TASK gives wolframite-type nickel tungsten oxide ((001)-plane biaxial strain: +2%, cell clamped out of plane) (remark: not the ground state) a total magnetic moment per atom of 0.33 μB per atom.
PET-OMAD-S (machine-learned potential) gives orthorhombic zinc gallium germanide ZnGa₃Ge₄ [Imm2] (remark: doubtful: it relaxed to a cell whose proportions differ from the given one's by over 8%; without LO-TO splitting) a highest phonon wavenumber at q = 0 (without LO–TO splitting) of 176 1/cm.
r2SCAN gives monoclinic Al₄As₆BGa [Cm] a computed lowest direct band-gap energy E_dir of 0.951 eV.
PET-MAD-S 1.6 (machine-learned potential) predicts that rhombohedral titanium nitride Ti₃N [R3̄c] has a polycrystalline shear modulus in the Voigt-Reuss-Hill approximation of 77.95 GPa, a VRH Young's modulus of 202.4 GPa, a second-order elastic constant C11 of 260.9 GPa, a second-order elastic constant C12 of 125.0 GPa, a second-order elastic constant C13 of 105.3 GPa and a second-order elastic constant C33 of 312.7 GPa.